## amorphous InGaZnO4 (cooled at 270 K/ps), In atom (bonded to 4 O; 3.42 Å from the defect) at interstitial H (charge +1; as a hydroxyl; nearest metals Zn at 2.4 Å, Zn at 2.5 Å, Ga at 2.6 Å, In at 2.8 Å and Zn at 2.8 Å)
r2SCAN results
remark: not checked against measurements; a learned potential made the glass; includes a lasting rearrangement of the glass; without the cell's charged background, about 0.2 eV higher per unit of positive charge; with the core hole its sign may differ
initial-state In 1s binding-energy shift (relative to its element's mean in the defect-free film): 0.00 eV
initial-state In 1s binding-energy shift (relative to the same atom without the defect): -0.13 eV